Relaxed structures from a DFT study of Ge on Si's site next to Mg on Si's site in SiO2 (P3221)

They can include metastable forms and reference structures, such as a clean host or a free molecule. Learned potentials proposed many of the starting structures, and made any amorphous part.

A periodic cell (GeMgO96Si46), relaxed in r2SCAN:
144
Lattice="-12.2978 4.2601 0 -2.4596 -12.7802 0 7.3787 4.2601 10.8319" pbc="T T T"
Si -5.994 -10.492 0.038
Si -1.226 -1.985 0.046
Si -8.477 2.142 0.075
Mg -13.672 -5.716 0.306
O -2.217 -6.002 0.544
O -7.026 -5.968 0.626
O -4.649 -1.813 0.65
O -12.028 2.48 0.617
O -4.522 -10.298 0.659
O -9.651 -1.701 0.699
O -7.027 2.335 0.723
O -9.318 -7.037 1.125
O -4.609 -6.758 1.132
O -12.103 -2.598 1.101
O -7.157 -2.497 1.1
O -9.574 1.78 1.197
O -4.521 1.781 1.218
O -2.183 -2.462 1.255
O -2.14 -10.987 1.627
Ge -10.949 -6.805 1.6
Si -1.275 -6.57 1.725
Si -6.056 -6.537 1.797
Si -3.673 -2.294 1.843
Si -8.59 -2.245 1.789
Si -11.064 1.945 1.797
Si -5.979 1.927 1.876
Si -3.658 -10.793 1.969
O -9.226 4.6 2.268
O -6.599 -7.929 2.398
O -1.877 -7.943 2.359
O -9.107 -3.655 2.382
O -4.192 -3.698 2.439
O -11.577 0.523 2.358
O -6.459 0.527 2.513
O -1.879 0.613 2.484
O -11.052 -5.425 2.662
O -1.158 -5.482 2.92
O -6.009 -5.473 3.016
O 1.213 -1.262 3.03
O -8.449 -1.15 2.968
O -3.662 -1.221 3.049
O -5.956 3.074 3.017
O -3.808 -9.624 3.116
Si -10.078 -4.358 3.459
Si -0.184 -4.358 3.549
Si -7.442 -8.568 3.622
Si -2.742 -8.527 3.626
Si -5.107 -4.287 3.63
Si -7.486 -0.034 3.629
Si -10.131 4.183 3.562
Si -2.704 -0.077 3.667
O -11.019 -3.261 4.173
O -1.077 -3.209 4.239
O 1.352 1.131 4.222
O -8.398 1.162 4.212
O -8.328 -7.439 4.349
O -6.078 -3.159 4.257
O -3.571 -7.347 4.357
O -3.639 1.008 4.4
O -9.16 -5.026 4.604
O -1.705 -9.148 4.707
O 0.788 -5 4.669
O -1.667 -0.696 4.745
O -3.982 3.598 4.726
O -9.103 3.655 4.678
O -4.148 -4.833 4.809
O -6.614 -0.66 4.828
Si 1.285 -6.383 5.331
Si -8.482 2.326 5.332
Si -8.526 -6.26 5.426
Si -1.107 -2.066 5.379
Si -6.086 -2.049 5.437
Si 1.312 2.269 5.365
Si -3.639 -6.2 5.491
Si -3.585 2.22 5.458
O -7.017 2.729 5.878
O -9.54 -1.911 5.957
O -4.593 -1.86 6.015
O 0.36 -1.826 6.003
O 2.783 2.532 5.979
O -2.176 -5.956 6.121
O -2.117 2.382 6.097
O -7.139 -5.836 6.164
O 0.279 -6.834 6.513
O 2.854 -2.43 6.532
O -7.063 -2.506 6.64
O -2.098 -2.533 6.568
O 0.369 1.761 6.575
O -4.625 1.879 6.639
O -7.081 6.046 6.587
O -4.668 -6.597 6.684
Si -6.138 2.157 7.113
Si -1.133 -6.516 7.221
Si 1.387 -2.262 7.177
Si -8.555 -2.231 7.207
Si -3.55 -2.23 7.183
Si 3.746 2.048 7.191
Si -6.121 -6.316 7.336
Si -1.08 1.946 7.25
O -6.859 0.807 7.57
O 0.939 -3.679 7.815
O 3.208 0.675 7.839
O -1.71 -7.871 7.871
O 3.267 -7.859 7.923
O -4.013 -3.57 7.954
O -1.513 0.567 7.961
O -4.192 5.094 7.997
O 3.748 -5.29 8.279
O 1.376 -1.126 8.33
O -3.521 -1.038 8.257
O -6.087 3.245 8.306
O 3.802 3.185 8.341
O -0.952 -5.415 8.385
O -1.049 3.086 8.39
O -5.976 -5.171 8.517
Si -7.657 0.216 8.857
Si 2.284 -8.485 9.04
Si -0.003 -4.263 8.989
Si -2.577 0.002 9.035
Si 2.267 0.045 8.992
Si -0.139 4.24 9.037
Si -5.16 4.329 9.048
Si -4.817 -4.241 9.149
O -0.936 -3.065 9.542
O 3.61 -2.926 9.465
O -3.493 1.169 9.65
O 1.297 1.179 9.607
O 1.363 -7.332 9.681
O -1.131 5.293 9.742
O -6.145 5.4 9.734
O -6.622 -0.132 9.973
O -3.848 -4.974 10.173
O 0.863 -4.839 10.226
O -5.471 -3.064 10.201
O 3.16 -0.506 10.222
O -4.246 3.625 10.181
O 5.639 3.65 10.22
O 0.834 3.671 10.19
O -1.799 -0.711 10.27
Si 3.686 -1.943 10.745
O -4.414 -2.18 10.798
Si -1.063 -2.05 10.782
Si -3.693 2.256 10.824
Si 1.277 2.254 10.813

A periodic cell (GeMgO96Si46, charge -1, net moment 1 μB), relaxed in r2SCAN:
144
Lattice="-12.2978 4.2601 0 -2.4596 -12.7802 0 7.3787 4.2601 10.8319" pbc="T T T"
Si -6.027 -10.527 0.012
Si -11.011 -2.062 0.003
Si -8.529 2.268 0.009
Si -8.452 -6.295 0.051
Mg -13.33 -5.961 0.058
O -6.95 -6.026 0.59
O -2.167 -5.984 0.577
O -11.563 -5.858 0.614
O -4.626 -1.779 0.644
O -11.991 2.45 0.624
O -7.052 2.471 0.626
O -4.571 -10.305 0.655
O -9.561 -1.789 0.658
O -4.547 -6.758 1.199
O -12.022 -2.534 1.166
O -7.084 -2.499 1.158
O -2.167 -2.514 1.157
O -9.518 1.716 1.165
O -4.585 1.768 1.173
O -9.285 -6.829 1.328
O -2.113 -11.096 1.367
Si -10.816 -6.516 1.822
Si -6.02 -6.529 1.811
Si -1.2 -6.531 1.753
Si -8.54 -2.266 1.813
Si -3.626 -2.291 1.808
Si -10.98 1.984 1.794
Si -6.052 1.998 1.798
Si -3.607 -10.831 1.853
O -11.469 -7.896 2.398
O -6.556 -7.912 2.446
O -1.747 -7.897 2.417
O -6.575 0.615 2.441
O -9.023 -3.651 2.474
O -4.142 -3.673 2.463
O -11.498 0.603 2.45
O -1.79 0.594 2.456
O -1.11 -5.407 2.924
O 1.38 -1.128 2.924
O -3.587 -9.695 3.024
O -6.007 -5.417 2.988
O -3.589 -1.198 2.999
O -8.467 -1.128 2.961
O -5.995 3.121 2.957
O -10.771 -5.519 3.121
Si -9.984 4.303 3.534
Si -7.511 -8.521 3.601
Si -2.635 -8.531 3.607
Si -5.074 -4.275 3.641
Si -0.158 -4.288 3.587
Si -7.523 0.012 3.602
Si -2.67 -0.036 3.638
Si -9.908 -4.289 3.668
O -1.077 -3.131 4.233
O -8.449 1.167 4.239
O 1.37 1.167 4.209
O -8.44 -7.376 4.251
O -3.564 -7.389 4.268
O -10.875 -3.155 4.288
O -5.998 -3.126 4.296
O -3.61 1.089 4.305
O -9.085 3.68 4.728
O -1.667 -9.122 4.763
O -4.148 -4.903 4.809
O 0.763 -4.921 4.754
O -8.922 -4.833 4.833
O -6.584 -0.611 4.755
O -1.698 -0.641 4.78
O -4.122 3.622 4.763
Si -8.488 -6.268 5.425
Si -3.613 -6.285 5.445
Si 1.327 -6.275 5.425
Si -6.066 -1.976 5.437
Si -1.15 -2.021 5.405
Si -3.648 2.237 5.441
Si -8.537 2.318 5.374
Si 1.3 2.261 5.392
O -7.074 2.637 5.979
O -7.019 -6.103 6.063
O -2.145 -6.035 6.065
O 0.303 -1.764 6.052
O -9.526 -1.728 6.074
O -4.599 -1.717 6.059
O -2.193 2.45 6.1
O 2.751 2.486 6.059
O 0.286 1.752 6.547
O -4.583 -6.826 6.622
O 0.321 -6.779 6.587
O -2.148 -2.545 6.558
O -7.07 -2.431 6.615
O 2.773 -2.449 6.551
O -4.674 1.772 6.596
O -7.066 6.028 6.567
Si -6.064 -6.656 7.24
Si -1.134 -6.526 7.228
Si -3.605 -2.292 7.204
Si 1.322 -2.233 7.219
Si -6.159 2.031 7.168
Si -1.155 1.967 7.242
Si 3.773 2.005 7.212
Si -8.53 -2.2 7.268
O -4.151 -3.714 7.737
O -6.828 0.663 7.663
O -4.166 4.718 7.803
O -1.661 -7.906 7.875
O -9.043 -3.611 7.867
O 0.812 -3.619 7.869
O -1.641 0.582 7.91
O 3.267 0.629 7.886
O -1.046 -5.402 8.383
O 3.757 -5.347 8.432
O -3.49 -1.216 8.401
O 1.372 -1.1 8.37
O -6.092 3.07 8.407
O -1.069 3.108 8.39
O 3.843 3.138 8.36
O -6.081 -5.639 8.483
Si 2.332 -8.517 9.021
Ge -5.18 -4.262 9.039
Si -0.108 -4.262 9.035
Si 2.291 0.045 9.036
Si -7.645 0.158 8.985
Si -5.101 4.185 9.017
Si -0.157 4.274 9.032
Si -2.574 -0.071 9.073
O -6.265 -3.031 9.526
O 3.644 -2.924 9.517
O 1.338 1.214 9.616
O -1.096 5.436 9.641
O 1.387 -7.396 9.688
O -1.054 -3.145 9.703
O -3.52 1.082 9.679
O -6.003 5.362 9.654
O 0.838 -4.887 10.186
O -1.616 -0.662 10.231
O -6.665 -0.143 10.173
O -4.158 3.574 10.175
O 5.714 3.606 10.171
O 0.762 3.684 10.227
O -4.115 -4.826 10.297
O 3.167 -0.513 10.275
Si 3.73 -1.941 10.799
Si 6.226 2.224 10.817
Si 1.289 2.283 10.829
